Computed values

At the PET-MAD corrected by r²SCAN+U, by classical dynamics level, BaLa2O4 (R-3m, No. 166) (element: O, temperature: 1200, vacancies: 2) shows a log₁₀ D*(O) (value or upper bound, 1200 K, 2% O vacancies, MD with a DFT-corrected MLIP) of -7.19 cm²/s, a base-10 logarithm of the partial ionic conductivity of oxygen at 1200 K with 2% of O sites unoccupied (value or upper bound) of -1.70 log₁₀ of S/cm and an Arrhenius activation energy of oxygen diffusivity with 2% of oxygen sites unoccupied from MD simulations using a DFT-corrected machine-learning potential of 0.98 eV.
According to r²SCAN, Mg2RuRh (I4/mmm, No. 139) has a volume of 15.1 Å³/atom.
At the r²SCAN level, Zn4N2BrCl (I-42m) shows an incompressibility of 83 GPa.
According to r²SCAN, Gd2Pd2O7 pyrochlore has an incompressibility of 196 GPa.
According to r²SCAN+rVV10, Ga2O3 (C2/m, No. 12) has a net magnetization of 0.00 Bohr magnetons per atom.
At the r²SCAN level, KHf2S4 (Pnma, No. 62) shows a ΔE_f of -1.76 eV per atom.
According to r²SCAN+rVV10, HgV2O6 (P-1, No. 2) has an E_hull (compound itself excluded from the hull) of 29 meV per atom.
At the r²SCAN level, NaBaZrSbO6 (P4/nmm, No. 129) shows a mass density of 5.77 g cm⁻³ and an E_coh of 5.53 eV per atom.
According to r²SCAN+rVV10, Na3PoF (Pm-3m, No. 221) has a shear modulus G of 23 GPa and a Young's modulus E of 55 GPa.
At the r²SCAN+U level, Mn2GeO4 (Imma) shows a shear modulus G of 63 GPa and a Young's modulus E of 166 GPa.
According to DD-r²SCANH, orthorhombic BeSiN2 (Pna21) has a calculated band gap E_g of 7.53 eV.
According to HSE06+D3, RbSnBr3 (Pnma, No. 62) has a ΔE_f of -1.30 eV per atom.
At the r²SCAN level, Li2Ba2(O2)3 (P-1, No. 2) shows an incompressibility of 65 GPa.
According to r²SCAN+D4, Cu2TaS4 (I-42m, No. 121) (remark: the magnetic order is undecided) has a highest magnetic moment on any atom of 0.16 Bohr magnetons, a μ_0M_s of 0.00 T, a Fermi-level spin polarization magnitude of 0.00 % and an energy gain of the FM state over the most stable alternative spin configuration of -3 meV per magnetic atom.
At the r²SCAN level, ErCuO2 (P63/mmc) (remark: 4f levels left out) shows a calculated band gap E_g of 2.92 eV.
At the r²SCAN level, Gd2Th2UO10 (C2/m) shows a volume of 13.6 Å³/atom.